Within PBEsol, ordered Ti₀.₅Hf₀.₅CuGe₂ (P4mm) is found to have a lowest optical phonon at the zone centre (negative if imaginary) of 96.74 cm⁻¹, a resistivity from phonons at 300 K (in the basal plane) of 23.06 μΩ cm, a resistivity from phonons at 300 K (along c) of 37.98 μΩ cm, an electron-phonon coupling constant λ of 0.407 and an electrons' mean free path at 300 K of 6.176 nm.

Hg2Zn5S4Se3 (R3m) was studied in LDA (remark: doubtful: it includes the strain energy of another functional's geometry), where its formation energy equals -0.6 eV per atom.

Within LDA, ordered Sr₀.₅Ca₀.₅S₃ (P4̄) is found to have a volume of 20 Å³ per atom.

Within r2SCAN+rVV10, Sc₄In₂C (I4/mmm) (on the lattice of Sc4In2O) is found to have a density of states within about 0.2 eV of the Fermi level of 0.973 states/eV per atom.

Within rVV10, MoS₂ (R3m) (on the lattice of MoSe2) is found to have a calculated smallest direct gap of 1.224 eV.

Within PBEsol, Y₂NiAg (Amm2) is found to have a density of states within about 0.2 eV of the Fermi level of 0.669 states/eV per atom and a mean Fermi velocity of 3.901 10⁵ m/s.

La2InSbTe6 (Cm) was studied in LDA, where its volume equals 35 Å³ per atom.

Within N12, Hf2SnSb3 (P-4m2) is found to have an elastic constant C33 of 216.8 GPa, an elastic constant C44 of 44.82 GPa, a Poisson's ratio (Hill average) of 0.277, a longitudinal speed of sound in a polycrystal of 4.099 km/s, a transverse speed of sound in a polycrystal of 2.275 km/s and an elastic Debye temperature of 267.1 K.

ordered AlP₀.₅As₀.₅ (P4̄m2) (-1.2% uniaxial strain along [001]) was studied in PBEsol on HSE06 bands + spin-orbit coupling, where its electron mobility at 300 K (mean over directions) equals 691.7 cm²/(V s), its electron mobility at 300 K (along the stress) equals 923.6 cm²/(V s), its hole mobility at 300 K (mean over directions) equals 158.7 cm²/(V s) and its hole mobility at 300 K (across the stress, on average) equals 156.9 cm²/(V s).

Within HISS, NaCl-type AlP is found to have a volume of 16 Å³ per atom.

Within HISS+SOC, BaNiSn₃ (I4mm) (on the lattice of SrNiSn3) is found to have a density of states within about 0.2 eV of the Fermi level of 0.280 states/eV per atom.

Within PBEsol, La₃AlO (Pm3̄m) (+3.38% shear strain between [110] and [001]) is found to have an electron-phonon coupling constant λ of 0.315 and an electrons' mean free path at 300 K of 7.948 nm.

Ba₃P₂O₂S₆ (P3̄m1) was studied in r2SCAN+rVV10, where its formation energy equals -2.0 eV per atom.

V2In2N (R-3m) was studied in r2SCAN, where its lowest optical phonon at the zone centre (negative if imaginary) equals 55.33 cm⁻¹.

Within HSE06, Cu₂In₃ (P3̄m1) is found to have a lowest optical phonon at the zone centre (negative if imaginary) of 67.11 cm⁻¹.

Ta3Pt (Pm-3n) was studied in HSE06, where its formation energy equals -0.5 eV per atom.